compound; symmetry; case; measured; theory; remark; calculated band gap [eV]
ordered InP0.875As0.125; Fmm2; -; -; DFT-HSE06; -; 1.2
Hf3Pd4Si4; Immm; -; -; HSE12; -; 0.0
Fe2Co2Al; R-3m; -; -; DFT-HSE06; -; 0.0
PtCu15; P-6m2; -; -; PBEsol+SOC; -; 0.0
CaV2In4; I4/mmm; constrained to the CaTi2In4 lattice; -; DFT (LDA); -; 0.0
ordered Ga0.5Al0.5As; P-4m2; -; -; HSE03; -; 1.8
CaAgAs; P-6m2; -; -; DFT (LDA); -; 0.0
Be5Fe; F-43m; +3% strain applied along the [001] axis; -; WC; -; 0.0
Li2Al2SiS6; Cc; -; -; r²SCANh; -; 4.1
Sr3Mg2Ag2Bi4; P-3m1; -; -; SCAN0; -; 0.4
MoSi2-type Au2Al; I4/mmm; -; Au2Al (phase not stated): band gap = 0 eV (metallic, no gap); DFT-HSE06; -; 0.0
C6H14F2N2O10Sn2; P-1; at 1 GPa; -; r²SCAN+rVV10; -; 3.0
CaScMg4Cu4; P-1; -; -; DFT-HSE06; -; 0.0
Ca2Al2S5; P-3m1; -; -; MN12-SX; -; 3.0
CdScAlSe2Te2; C2; -; -; PBE0-1/3; -; 3.1
alpha-KrF2; -; -; -; DD-RSH-CAM; -; 9.0
ordered Zr0.5Ti0.5S2; P2/m; biaxial ε∥ = -3%, (100) plane; -; HSE06+D3; -; 0.6
LiNbO3-type ZnSnO3; R3c; +2.4% uniaxial strain along [1-100]; unstrained ZnSnO3 (R3c): band gap = 3.4 eV; DFT-HSE06; -; 3.0
Cs4Ag2PAs; Amm2; +0.8% biaxial strain in the (100) plane; -; DFT-HSE06; -; 1.7
Ta2Nb2MoP5; P-6m2; -1.5% strain applied along the [11-20] axis; -; DFT-PBEsol; -; 0.0
C10H14O4Pt; P-1; at 3 GPa; -; r²SCAN+rVV10; -; 2.3
Rb3FeH6; Fm-3m; -; -; DFT-HSE06; doubtful: the run may have ended in a false, metastable or unconverged electronic or spin state; 0.0
Ba2ZnUO6; Fm-3m; -; -; DFT-r2SCAN; -; 1.9
Ru4Co2NiAl7; C2/m; -; -; MS-B86bl; -; 0.0